orthorhombic NdAgAs2 (Pnma) was studied in r2SCAN meta-GGA, where its Re(ε) at 633 nm equals 11 and its dielectric loss factor ε″ at 633 nm wavelength equals 17.
Within r2SCAN meta-GGA, monoclinic ZrVO4F (C2/m) is found to have an effective hole mass along a direction tilted 8° from the c axis of 3.5 m_e and a hole effective mass at 8° from the normal to the bc plane of 8.9 m_e.